Simulation summary

crystal & space group & case & method & remark & result \\
\hline
GeTcO4 & Cmmm & - & HSE06 & - & largest local moment 1.68 Bohr magnetons; saturation magnetic polarisation Js 0.00 T; energetic preference for ferromagnetism over the lowest-lying alternative ordering -111 meV per magnetic atom \\
K8Sr2Re3O12(AsO4)3 & P3 & - & HSE06 & - & computed Eg^dir 3.33 eV; ρ 3.53 g/cm³; energy relative to the most stable decomposition products 66 meV atom⁻¹ \\
Co1 Ge1 Y1 & P-62m, #189 & - & r²SCAN & - & shear modulus of elasticity 62 GPa; modulus of elasticity in tension 152 GPa \\
(301)-oriented Ni1 O8 Te3 surface & Ia-3, #206 & spin polarization neglected & r2SCAN+rVV10 & may be polar & surface energy σ 1.09 J/m2 \\
O1 Rh1 Se1 & F-43m, #216 & - & r2SCAN+rVV10 & - & ρ 6.48 g/cm³; energy relative to the most stable decomposition products 311 meV atom⁻¹; cohesive energy Ec 4.24 eV/atom; DOS(EF) 0.72 per eV per atom \\
ReSi18N30H11 & P1 & start: r²SCAN & derived from DFT (r2SCAN) & - & Eg (r2SCAN starting point of G0W0) 0.90 eV \\
cerium tantalum nitride (CeTaN3) & Pnma, #62 & - & r2SCANh & - & magnetic moment per atom 0.00 μ_B/atom \\
LiCuPO4 & Pnma & - & HSE06 & - & magnetic moment per atom 0.00 μ_B/atom \\
ZrWO5 & P21/c & - & r²SCAN & - & heat of formation -2.91 eV/atom \\
B2 Ir3 Pa1 & P2/m, #10 & spin polarization neglected & r²SCAN & - & heat of formation -0.48 eV/atom \\
Ba1 O6 S1 Te1 & P21, #4 & - & r²SCAN & - & ρ 4.72 g/cm³; energy relative to the most stable decomposition products 37 meV atom⁻¹; cohesive energy Ec 4.65 eV/atom \\
Mn2 Rh2 S5 & Pbcn, #60 & - & r2SCAN+rVV10 & - & heat of formation -0.79 eV/atom \\